crystal & symmetry & case & method & remark & formation enthalpy [eV] \\
\hline
NbMo2TaS8 & P-6m2 & neutral S-on-Mo antisite (S_Mo), 36-atom cell, from the pure elements & PBE+D3(BJ) & - & 5.37 \\
Th2SiGeO8 & I-4m2 & neutral O self-interstitial (O_i), 48-atom cell, from the pure elements & DFT (PBEsol) & - & 1.31 \\
CdHgSe2 & R3m & neutral Cd-on-Hg antisite (Cd_Hg), 28-atom cell, from the pure elements & WC & doubtful: it includes the strain energy of another functional's geometry & -0.54 \\
LiBSiO4 & I-4 & neutral O self-interstitial (O_i), 35-atom cell, from the pure elements & PW91 & doubtful: it includes the strain energy of another functional's geometry & 2.12 \\
beta-lithium aluminide & Fd-3m & neutral Li self-interstitial (Li_i), 32-atom cell, Al-rich & rSCAN & doubtful: it includes the strain energy of another functional's geometry & 2.27 \\
Li4NF & I41/a & neutral F interstitial, 24-atom cell, from the pure elements & DFT (r2SCAN) & doubtful: it includes the strain energy of another functional's geometry & -3.82 \\
Ta2VC3 & I4/mmm & neutral C vacancy defect (Va_C) (next to 5 Ta and 1 V), 30-atom cell, from the pure elements & DFT (PBEsol) & - & 0.45 \\
GeSiN2O & Cm & neutral Si-on-Ge antisite (Si_Ge), 30-atom cell, from the pure elements & SevenNet-l3i5+D3(BJ) (machine-learned potential) & - & -2.72 \\
Zn2GaAl3O8 & R-3m & neutral O vacancy (next to 3 Al and 1 Zn), 28-atom cell, from the pure elements & DFT (PBEsol) & - & 5.95 \\
Zr6CN3 & R3 & neutral N vacancy defect (Vac_N) (site 2 of 3), 30-atom cell, from the pure elements & DFT (PBEsol) & doubtful: it includes the strain energy of another functional's geometry & 4.06 \\
thorium hexaboride & Pm-3m & neutral H in an interstitial position (H_i), 28-atom cell, B-rich & MS2 & doubtful: it includes the strain energy of another functional's geometry & 0.98 \\
Hf3ZrO8 & Pmm2 & neutral Hf vacancy (site 2 of 2), 24-atom cell, from the pure elements & DFT (PBE) & doubtful: it includes the strain energy of another functional's geometry & 16.54 \\
In3P2As & Pmm2 & neutral In vacancy defect (Vac_In) (site 1 of 4), 24-atom cell, from the pure elements & PET-OMat-S (machine-learned potential) & - & 3.74 \\
Nb2S3Te & P3m1 & neutral Te vacancy, 24-atom cell, from the pure elements & PET-OMat-S (machine-learned potential) & doubtful: it includes the strain energy of another functional's geometry & 1.27 \\
Rh3Si2 & P-3m1 & neutral Si vacancy defect (Vac_Si), under -1% of biaxial strain in the (0001) plane, 30-atom cell, Si-rich & DFT (PBEsol) & doubtful & 3.92 \\
Ru4PdNi3Si4 & Pm & neutral Ru vacancy defect (Vac_Ru) (site 1 of 4), 24-atom cell, from the pure elements & SCAN & doubtful: it includes the strain energy of another functional's geometry & 1.40 \\
Pd3Bi2S2 & R-3m & neutral Bi-on-S antisite, 28-atom cell, from the pure elements & DFT (PBEsol) & - & 0.67 \\
TaNbO5 & Pm & neutral O vacancy defect (Vac_O) (next to 1 Nb and 2 Ta), 28-atom cell, from the pure elements & SevenNet-l3i5 (machine-learned potential) & - & 5.39 \\
wurtzite gallium monoarsenide & - & neutral H in an interstitial position (H_i), 36-atom cell, As-rich & MACE-MPA-0 (machine-learned potential) & - & 1.10 \\
Heusler Ni2MnSi & - & neutral Ni vacancy defect (Vac_Ni), 32-atom cell, from the pure elements & SCAN & doubtful: it includes the strain energy of another functional's geometry & 0.52 \\
LiRhAl2 & I4/mmm & neutral Al-on-Li antisite (Al_Li), under +2% of biaxial strain in the (001) plane, 32-atom cell, from the pure elements & DFT (PBEsol) & - & 0.81 \\
HfNbAlC & P-3m1 & neutral Al vacancy defect (Vac_Al), 32-atom cell, from the pure elements & DFT (PBEsol) & - & 3.23 \\
SnGe2Si3N8 & Pm & neutral N vacancy defect (Vac_N) (site 8 of 8), 28-atom cell, from the pure elements & DFT (PBEsol) & doubtful & 3.90 \\
HfZrMo4 & F-43m & neutral Zr vacancy, 24-atom cell, from the pure elements & MACE-MPA-0 (machine-learned potential) & - & 4.75 \\
tetragonal silicon(IV) sulfide & I-42d & neutral S vacancy defect (Vac_S), 24-atom cell, Si-rich & PET-OMat-S (machine-learned potential) & - & 1.26 \\
Co2CrSi & Fm-3m & neutral Co vacancy defect (Vac_Co), 32-atom cell, from the pure elements & DFT (LDA) & - & 0.72 \\
Hf4CN3 & Pm-3m & neutral C vacancy, 32-atom cell, from the pure elements & PET-OMat-S (machine-learned potential) & - & 1.91 \\
HfTi2Si3C6 & P31m & neutral Hf-on-Ti antisite (Hf_Ti), 36-atom cell, from the pure elements & DFT (r2SCAN) & - & 0.36 \\
In2AlP3 & P-3m1 & neutral P vacancy defect (Vac_P) (next to 6 In), 24-atom cell, from the pure elements & DFT (PBE) & - & -0.16 \\
LaCrAsS & P4/nmm & neutral La vacancy defect (Vac_La), 32-atom cell, from the pure elements & DFT (PBEsol) & - & 6.44 \\
YSc & P-6m2 & neutral Y vacancy, under -2.4% of biaxial strain in the (0001) plane, 36-atom cell, Y-rich & rVV10 & doubtful: it includes the strain energy of another functional's geometry & 1.53 \\
2H-MoSe2 & P63/mmc & neutral Mo-on-Se antisite, 24-atom cell, Mo-rich & MACE-MPA-0 (machine-learned potential) & doubtful: it includes the strain energy of another functional's geometry & 3.16 \\